At the r2SCAN+rVV10 level, AlSnAsO4 [P21/m] shows a volume of 15 Å³ per atom.